Computed values

1. amorphous InGaZnO4 of low density (4.75 g/cm³), O atom (bonded to 2 Ga and 1 Zn at 1.86 to 1.99 Å), defect-free, quenched sample 7: HSE06 on r2SCAN geometries (remark: such values missed their lab check; a learned potential made the glass) nuclear quadrupole coupling constant C_Q of ¹⁷O 5.16 MHz